Computed values

NbRh (space group P4/mmm, tetragonal), Mo_Rh defect, sublattice concentration 1/16 / GGA-PBEsol / a-axis lattice constant: 2.859 angstrom / lattice constant c: 3.780 angstrom / average distance from the dopant site to its 12 nearest neighbors: 2.848 angstrom / volumetric strain based on volume per atom: 0.795 %
LaNiSiN(100) slab (space group P4/nmm, tetragonal), 5.7 Å thin film / GGA-PBEsol / workfunction: 3.13 eV
HfFe2B2 (space group I4/mmm), neutral B vacancy, 40-atom cell / PBEsol+DMFT / largest persistent d-electron local moment in the paramagnet: 1.297 μB / largest instantaneous d-electron local moment: 2.099 μB
NiCu2Al(11-20) slab (space group R3m, rhombohedral), 7.9 Å thin film / LDA / workfunction: 4.34 eV
La2Ni2O5 (space group C2/c, monoclinic), N_O defect (4-fold site), sublattice concentration 1/20 / HSE / calculated width of the largest electronic gap close to EF: 0.875 eV / calculated energy gap between occupied and unoccupied states: 0.875 eV / total spin magnetic moment of the cell: 7 μB / maximum site-projected spin moment: 1.694 μB
Co2AuCu3Sn6 (space group P312, trigonal) / LDA / density of states within about 0.4 eV of the Fermi energy: 0.550 states/eV per atom
Ta4GaAlC2 (space group P-6m2, hexagonal), P_C defect, sublattice concentration 1/8 / GGA-PBEsol (remark: doubtful) / substitution energy E_sub: 2.28 eV
MgPt8(110) slab (space group I4/mmm, tetragonal), 11.7 Å thin film / HISS / density of states within about 0.2 eV of the Fermi energy: 0.611 states/eV per atom
Ga4Al4P7As (space group P1), neutral H interstitial, 32-atom cell, from the pure elements / LDA (remark: doubtful: it includes the strain energy of another functional's geometry) / E_f: 1.40 eV
Ti2Rh9Zn (space group P4/mmm), neutral Rh-on-Ti antisite, 48-atom cell, from the pure elements / r²SCAN / E_f: 2.65 eV
NiAu5, (100) film, about 13 Å thick ({100} on the underlying tetragonal axes) / HSEsol+SOC / density of states within about 0.2 eV of the Fermi energy: 0.370 states/eV per atom
Ga2Al2As3Sb (space group P3m1, trigonal), Si_Al defect (site 2 of 2), sublattice concentration 1/8 / HSE / calculated energy gap between occupied and unoccupied states: 0.000 eV
In3AlN3P(010) slab (space group Cm, monoclinic), 10.7 Å thin film / GGA-PBEsol / electron affinity χ: 4.15 eV
MoSCl3 (space group P-1, triclinic), Se_Cl defect (site 2 of 3), sublattice concentration 1/24 / r2SCAN+rVV10 (remark: doubtful: it includes the strain energy of another functional's geometry) / substitution energy E_sub: 1.33 eV
HfZrSe2Te2 (space group Pm, monoclinic), neutral Se_Te defect (site 1 of 4), 24 atoms per supercell, pure elements as reference / HSE06+D3(BJ) (remark: doubtful: it includes the strain energy of another functional's geometry) / E_f: -0.64 eV
Ta4Nb2C3 (space group P3m1, trigonal), P_C defect (site 1 of 3), sublattice concentration 1/12 / HSE / density of states within about 0.4 eV of the Fermi energy: 0.271 states/eV per atom
KPrS2(11-20) slab (space group R-3m, rhombohedral), 4.1 Å thin film / HSEsol (remark: doubtful: differences from other cells or methods may come from unequal k-meshes, smearings or other settings) / maximum site-projected spin moment: 1.953 μB
AgBiOSe(101) slab (space group P4/nmm, tetragonal), 11.0 Å thin film / r2SCAN+D3(BJ)-ATM / electron affinity χ: 4.51 eV
Pd4Cu3As (space group I4/mmm, tetragonal), neutral Pd_As defect, 32-atom simulation cell / HSE / density of states within about 0.4 eV of the Fermi energy: 0.253 states/eV per atom
ordered In0.2Al0.8N(100) slab (space group I-4, tetragonal), 7.1 Å thin film / HISS / ionization potential: 6.91 eV
PdV2S2Se4 (space group C2/m, monoclinic), neutral Va_Se defect (3-fold site), 27-atom simulation cell / LDA / density of states within about 0.4 eV of the Fermi energy: 0.460 states/eV per atom / spin polarisation near the Fermi level: 3.31 % / total spin magnetic moment of the cell: 0.590 μB / maximum site-projected spin moment: 0.245 μB
C40 CrSi2, Co_Si defect, sublattice concentration 1/18 / rev-vdW-DF2 (remark: doubtful: it includes the strain energy of another functional's geometry) / substitution energy E_sub: 0.89 eV
La2Ir3CuAl4 (space group C222, orthorhombic), neutral Cu_La defect, 30 atoms per supercell, pure elements as reference / rev-vdW-DF2 (remark: doubtful: it includes the strain energy of another functional's geometry) / E_f: 3.17 eV
Co8Ga(001) slab (space group I4/mmm, tetragonal), 5.2 Å thin film / HSE (remark: doubtful: the cells may be in different spin or electronic states, so their differences needn't come from the stated change) / density of states within about 0.2 eV of the Fermi energy: 0.125 states/eV per atom / spin polarisation near the Fermi level: 81.74 % / maximum site-projected spin moment: 2.186 μB